HISS predicts that interstitial In atom in the vicinity of the a-HfO$_2$/a-InGaZn$_4$O$_7$ interface (depth of 0.4 Å in amorphous HfO$_2$ from interface 1, 4 O neighbor(s) in charge state +3, 3 O neighbor(s) in charge state +1) (remark: one site in one model; one charge is only metastable; includes a wider rearrangement of the stack; the defect moves or rebonds away from this site; not converged with the cell's size; its depth differs with its charge; the same calculation in HSE06 missed its lab check) has a thermodynamic charge-state transition energy (+3/+2) measured from the valence band top of amorphous InGaZn$_4$O$_7$ of 4.58 eV and a thermodynamic charge-state transition energy (+3/+1) measured from the valence band top of amorphous InGaZn$_4$O$_7$ of 3.84 eV.
HISS gives N on O's site near the interface of amorphous Al2O3 on amorphous InGaZn4O7 (2.2 Å into the amorphous InGaZn4O7 from interface 1) (remark: one site in one model; the same calculation in HSE06 missed its lab check) a thermodynamic charge-state transition energy (0/-1) measured from the valence band top of amorphous InGaZn$_4$O$_7$ of 2.32 eV.